First-principles data

At the r2SCAN level, ZnSnSbP (Cc, no. 9) shows an average nearest-neighbor distance around P (CN = 4) of 2.467 Å and an average nearest-neighbor distance around Sb (CN = 4) of 2.729 Å.
At the r2SCAN level, ordered InAs0.75P0.25 (Cm, no. 8) shows an average nearest-neighbor distance around P (CN = 4) of 2.584 Å and an average nearest-neighbor distance around As (CN = 4) of 2.636 Å.
At the HSE06 level, CdIn2SiAs2P2 (Fmm2) shows an average nearest-neighbor distance around P (CN = 4) of 2.502 Å.
At the r2SCAN level, In5As2PSO2 (Pmm2, no. 25) shows an average nearest-neighbor distance around P (CN = 4) of 2.540 Å.
According to r2SCAN, MgHgSn2As3P (P1) has an average nearest-neighbor distance around P (CN = 4) of 2.544 Å.